Simulation summary

PBE+rVV10L run on ZrSiC2 in R3m, (11-20) surface plane, film 4.9 angstroms in thickness finished: calculated band gap = 0.00 eV
DFT-PBE run on TiGeSi2N4O2 in P1 finished: electron effective mass m* = 2.00 m0
PET-OMat-S (machine-learned potential) run on HfTaNbC3 in Imm2, (010) surface, 9.0 Å film finished: E_surf = 1.31 J m-2
rev-vdW-DF2 run on ordered Ge0.625Si0.375 in P3m1, neutral Ge-on-Si antisite defect (site 3 of 3), 32-atom cell, Si-rich growth conditions (remark: doubtful: it includes the strain energy of another functional's geometry) finished: energy of formation = -0.10 eV
MACE-MPA-0 (machine-learned potential) run on W2Co2BP in Pmn21 finished: formation enthalpy = -0.45 eV atom⁻¹
DFT-PBEsol run on BiK3O3 in P213, Pb substituting for Bi, 1 of 4 replaced finished: substitution energy = 1.52 eV
PBEsol+D3(BJ) run on ordered In0.5Ga0.5Sb in P3m1, (11-20) surface plane, film 9.1 angstroms in thickness finished: ionization potential (IP) = 4.82 eV
DFT-PBE run on HfO2 in Pca21, (100) surface, 5.2 Å film finished: ionization potential (IP) = 7.37 eV
PBE+D3(BJ) run on ZnI2O6 in P3 finished: electron effective mass m* = 0.81 m0
revPBE run on dicalcium cuprate (Ca2CuO3) in Immm, (010) surface plane, film 3.8 angstroms in thickness (remark: doubtful: it includes the strain energy of another functional's geometry) finished: E_surf = 1.05 J m-2
HSE06@PBE run on BeK4PAs in R3m finished: calculated widest band gap in the vicinity of the Fermi level = 1.625 eV, calculated energy gap between occupied and unoccupied states = 1.625 eV
hybrid DFT (HSE06) run on carbon (C) in Fd-3m, (111) surface plane, H-terminated 16.4 Å slab finished: ionization potential (IP) = 4.10 eV
DFT-PBE run on Al3PAs2 in I-4m2, neutral As-on-Al antisite defect (next to 4 As), 30-atom supercell, referenced to the pure elements finished: energy of formation = 2.28 eV
DFT-PBE run on Rh4Co3FeSc4 in P2/m finished: near-Fermi-level density of states (DOS, window half-width ≈ 0.4 eV) = 1.019 states/eV per atom, spin polarization near EF = -23.00 %, maximum spin magnetic moment on a single atom = 2.350 Bohr magnetons, excess enthalpy over a mechanical mixture of Imma ScFeRh and Imma ScCoRh = -1.385 meV per atom
DFT (LDA) run on NaMoO2 in R-3m, (11-20) surface, 5.6 Å film (remark: doubtful: it includes the strain energy of another functional's geometry) finished: E_surf = 1.32 J m-2
DFT (r2SCAN) run on B2 MgAu in Pm-3m, Zn substituting for Au, 1 in 16 finished: near-Fermi-level density of states (DOS, window half-width ≈ 0.4 eV) = 0.275 states/eV per atom